According to GGA-PBEsol, TiPd6Bi in P4/mmm, No. 123 has a density of states within about 0.2 eV of the Fermi level of 0.481 states/eV per atom.
At the GGA-PBEsol level, Ag4Au5Zn in P2/m, No. 10 (uniaxial strain ∥ [100]: +1%, transverse dimensions constant) shows a density of states within about 0.2 eV of the Fermi level of 0.284 states/eV per atom, an energy relative to the unstrained cell of 0.999 meV/atom and a uniaxial stress, positive in tension of 1.952 GPa.
At the HSE06 level, Ag in Fm-3m (+0.75% biaxial strain in the (111) plane) shows a density of states within about 0.2 eV of the Fermi level of 0.238 states/eV per atom and a mean Fermi velocity of 16.08 10⁵ m/s.
At the PBEsol+SOC level, Na2Cd2GeSn in P-6m2, No. 187 (in the Na2Zn2GeSn lattice) shows a density of states within about 0.2 eV of the Fermi level of 0.305 states/eV per atom.